[r²SCAN+rVV10] free-standing HfO2 slab (parent phase: monoclinic P21/c, orientation: (101), cation layers: 3), pristine surface (remark: not checked against measurements; the film left that phase as it relaxed, and what it became depends on the search): surface excess stress per side of the slab, parallel to the 5.18 Å cell axis (negative if compressive) = 1.44 N/m, excess in-plane normal force per unit width per face perpendicular to the 5.18 Å cell edge (positive in tension) = 0.75 N/m, magnitude of the excess stress σxy per face (x along the 5.18 Å cell edge) = 0.01 N/m